Simulation summary

| Crystal | System | Functional | Remark | Surface excess stress parallel to the cell edge of length 7.25 Å (positive values indicate tension) [N/m] | Surface stress in the in-plane direction orthogonal to the 7.25 Å edge of the surface cell (positive values tensile) [N/m] | Absolute off-diagonal component of the surface stress tensor, with one axis along the 7.25 Å cell edge [N/m] |
|---|---|---|---|---|---|---|
| isolated slab with 5 metal-atom layers built from bulk antipolar Pbca HfO$_{2}$ in the (011) orientation | indexed on a 10.0 × 5.2 × 5.0 Å cell, bare | r2SCAN+rVV10 | not checked against measurements; it may have no barrier to the lower form; only metastable | 7.01 | 0.79 | 0.01 |